First-principles data

We ran PBEsol on a neutral Ti-on-Au antisite in Ti3AuH3 [Pm-3n] (28-atom cell, from the pure elements) and found that its energy of formation is 1.64 eV.